First-principles data

[r²SCAN+rVV10] Hf₀.₅Zr₀.₅O₂ in the antipolar Pbca phase with Si substituting on 3.12% of cation sites and uncompensated V_O on 3.12% of O sites, stress-free, one quasi-random Zr16Hf15SiO62 cell (remark: an electronic state is unsure): effective coordination number of Si = 3.0, mean bond length of Si = 1.727 Å, effective coordination number of Hf = 6.8, mean bond length of Hf = 2.133 Å, effective coordination number of Zr = 6.5, mean bond length of Zr = 2.143 Å